Computed values

| Crystal | Case | Functional | Remark | Stiffness matrix element C11 [GPa] | Stiffness matrix element C22 [GPa] | Stiffness matrix element C33 [GPa] | Stiffness matrix element C23 [GPa] | Stiffness matrix element C13 [GPa] | Stiffness matrix element C12 [GPa] |
|---|---|---|---|---|---|---|---|---|---|
| Gd-substituted polar orthorhombic HfO2 with Gd on 12.5% of cation sites and 3.12% of the O sites vacant to compensate it | (111) layer strained biaxially by -2%, random alloy modelled by a single Hf28Gd4O62 SQS, no domain walls, long axis as 1 and polarization direction as 3, fluorite taken as the nonpolar reference | DFT (LDA) | not checked against measurements | 402 | 404 | 401 | 152 | 154 | 178 |